At the MACE-MPA-0 (machine-learned potential) level, NiZnGa (P42/mmc) shows a G_Hill of 46.00 GPa, an isotropic Young's modulus in the Voigt–Reuss–Hill (VRH) scheme of 119.3 GPa, an elastic tensor component C11 of 186.6 GPa, an elastic tensor component C12 of 15.53 GPa, an elastic tensor component C13 of 67.15 GPa and an elastic tensor component C33 of 226.4 GPa.

At the PET-OMAD-S (machine-learned potential) level, Sr4In2Au6SnGe7 (I-42m) shows a G_Hill of 24.39 GPa, an isotropic Young's modulus in the Voigt–Reuss–Hill (VRH) scheme of 65.65 GPa, a max. Γ phonon freq. (computed cell) of 216.2 cm^-1, a ΔE_mix vs. P-4m2 Sr2InAu3Sn4 and P-4m2 Sr2InAu3Ge4 of -0.709 meV per atom, a Poisson's ratio (Hill) of 0.346 and a polycrystalline longitudinal sound velocity of 3.388 km/s.